First-principles data

Q: What does optPBE-vdW give for Zr3Al2O (001) (No. 213) (thickness t = 7.3 Å)?
A: The density of states N(E) averaged over approximately EF ± 0.2 eV is 0.724 states/eV per atom.